Calculated properties

| compound | space group | system | theory | remark | result |
|---|---|---|---|---|---|
| NTiZnZr | Cmcm | - | r2SCAN | - | magnetic moment 0.0 μB/atom |
| Ba6Fe4La2O15 | Cc | - | r2SCAN | - | shear modulus 41 GPa; Young's modulus 107 GPa |
| CeTh3O8 | R-3m | (10-14) surface | r2SCAN | - | surface energy 0.9 J/m2 |
| zircon-type yttrium chromate(V) | - | - | HSE06 | - | magnetic moment 0.2 μB/atom |
| AlSbO4 | I41md | - | r2SCAN | - | density 5.76 g/cm³; energy above competing phases -110 meV/atom; cohesive energy 5.23 eV/atom |
| B2EuNRh2 | I4/mmm | - | r2SCAN | - | formation energy -0.9 eV/atom |
| PbCu2TeSe2 | Imm2 | (101) surface | r2SCAN | on the PbCu2 side of (101), C next to Cu, O to Pb and Te | barrier to splitting adsorbed CO2 in r2SCAN 2.60 eV; barrier to splitting gaseous CO2 in r2SCAN 2.458 eV; energy of CO2's fragments side by side in r2SCAN 1.64 eV; transition-state energy for splitting CO2 in r2SCAN 2.46 eV |
| Ca5Al2Sb6 | Pbam | - | r2SCAN | - | formation energy -0.9 eV/atom |
| Gd4Mo4O11(010) | Pbam | - | r2SCAN+U | with the H2O split | adsorption energy of H2O on a metal or metalloid ion -2.04 eV; adsorption energy of H2O on a metal or metalloid ion less that of NH3 -0.61 eV |
| CaCo3O12V4 | P1 | - | r2SCAN+U | - | volume 10 Å³/atom |
| C2SbZr3 | P6_3/mmc | - | r2SCAN | - | density 7.11 g/cm³; energy above competing phases -13 meV/atom; cohesive energy 6.76 eV/atom; states at Fermi level 0.36 per eV per atom |
| Fe7Ga3 | C2/m | - | r2SCAN | - | volume 12 Å³/atom |